La4Ga2O9 [P21/c], (20-1) surface by r²SCAN -> specific surface energy 1.02 J/m^2
tantalum metal (Ta) [Im-3m], (100) slab by r²SCAN -> specific surface energy 2.67 J/m^2; vs experimental value: Ta (Im-3m): mean surface energy = 2.5 J/m² (solid-vapor, at the melting point)
Zr<sub>2</sub>Ni<sub>3</sub>Si [P6<sub>3</sub>/mmc], (10-13) slab, ISPIN = 1 by r²SCAN -> specific surface energy 2.17 J/m^2
β-Tl3VO4 [Imm2], (010) surface by r²SCAN -> specific surface energy 0.28 J/m^2
SrCaO2 [Pnma], (102) surface by r²SCAN -> specific surface energy 0.92 J/m^2
Mn5Si [C2/m], (010) surface by r²SCAN -> specific surface energy 1.67 J/m^2
Fe<sub>3</sub>Ni<sub>4</sub>Ga [I4/mmm], (001) slab by r²SCAN -> specific surface energy 2.15 J/m^2
ScPd<sub>2</sub>Sn<sub>2</sub> [Pmmn], (103) slab by r²SCAN -> specific surface energy 1.10 J/m^2
NbNiAl [Amm2], (111) slab by r²SCAN -> specific surface energy 2.47 J/m^2
SrInAlTe<sub>4</sub> [P4/nbm], (110) slab by r²SCAN -> specific surface energy 0.33 J/m^2
Mg<sub>26</sub>CdSe<sub>27</sub> [Fm-3m], (100) slab by r²SCAN -> specific surface energy 0.39 J/m^2
BaAg<sub>4</sub>Ga<sub>2</sub> [I4/mmm], (100) slab by r²SCAN (remark: perhaps lowered by a distortion) -> specific surface energy 0.57 J/m^2
LaGeSb [Cmcm], (111) slab by r²SCAN -> specific surface energy 0.77 J/m^2
ScIrCu [Imma], (101) surface by r²SCAN -> specific surface energy 1.88 J/m^2
PbHg<sub>7</sub>Zn<sub>8</sub>S<sub>16</sub> [P1], (2-15) slab by r²SCAN -> specific surface energy 0.27 J/m^2
Dy<sub>2</sub>Ni<sub>2</sub>Cu [Immm], (001) slab, ISPIN = 1 by r²SCAN -> specific surface energy 1.33 J/m^2
PdIn2 [Fm-3m], (111) surface by r2SCAN+rVV10 -> specific surface energy 1.04 J/m^2
defect chalcopyrite HgAl<sub>2</sub>Se<sub>4</sub> [I-4], (101) slab by r2SCAN+rVV10 (remark: may be polar) -> specific surface energy 0.56 J/m^2
TmAgTe2 [P-3m1], (10-13) surface by r2SCAN+rVV10 -> specific surface energy 0.56 J/m^2
Y<sub>16</sub>Al<sub>15</sub>RhO<sub>48</sub> [P-1], (10-1) slab by r²SCAN -> specific surface energy 1.68 J/m^2
CoIn<sub>8</sub> [P-62m], (10-10) slab by r²SCAN -> specific surface energy 0.49 J/m^2
karrooite (magnesium dititanate) [Cmcm], (100) slab by r²SCAN -> specific surface energy 1.00 J/m^2
YCuPb [P6<sub>3</sub>mc], (20-23) slab by r²SCAN -> specific surface energy 1.23 J/m^2
VBe<sub>4</sub> [I4/mmm], (116) slab by r²SCAN -> specific surface energy 2.60 J/m^2
Fe<sub>5</sub>Al<sub>4</sub>Si [P4/mmm], (105) slab by r²SCAN -> specific surface energy 1.61 J/m^2
bismuth triazide (Bi(N<sub>3</sub>)<sub>3</sub>) [P-1], (010) slab by r²SCAN -> specific surface energy 0.11 J/m^2
Tm2Be2GeO7 [P-421m], (100) surface by r²SCAN -> specific surface energy 1.27 J/m^2
LiTaO2 [P63/mmc], (0001) surface by r2SCAN+rVV10 -> specific surface energy 1.35 J/m^2
lead tetroxide (Pb<sub>3</sub>O<sub>4</sub>) [Pbam], (120) slab by r²SCAN -> specific surface energy 0.36 J/m^2
wurtzite-stannite Cu<sub>2</sub>HgSiS<sub>4</sub>, (230) slab by r2SCAN+rVV10 (remark: perhaps lowered by a distortion) -> specific surface energy 0.48 J/m^2
KNaPrNbO5 [P4/nmm], (111) surface by r²SCAN -> specific surface energy 0.71 J/m^2
La<sub>2</sub>Zn<sub>2</sub>O<sub>5</sub> [C2/c], (010) slab by r²SCAN -> specific surface energy 0.97 J/m^2